Computed values

[DFT-r2SCAN] Eu(CO3)F in C2: formation enthalpy = -2.60 eV/atom
[r2SCAN+rVV10] As2P6Sr5 in C2/m, no. 12: formation enthalpy = -1.06 eV/atom
[r2SCAN+U] NbVO4 in I41md: formation enthalpy = -2.83 eV/atom
[DFT-r2SCAN] sodium thallium calcium fluoride (NaTlCa2F8) in Pmmm, no. 47: formation enthalpy = -3.29 eV/atom
[DFT-r2SCAN] cerium yttrium nitride (Ce3YN4) in Cmmm, no. 65: formation enthalpy = -1.75 eV/atom
[DFT-r2SCAN] CSbY2 in P63/mmc, no. 194: formation enthalpy = -0.81 eV/atom
[r2SCAN+rVV10] scandium indium bromide (ScInBr4) in C2/m, no. 12: formation enthalpy = -1.50 eV/atom
[DFT-r2SCAN] gold gallium germanide (Au6GaGe) in P-1, no. 2: formation enthalpy = 0.04 eV/atom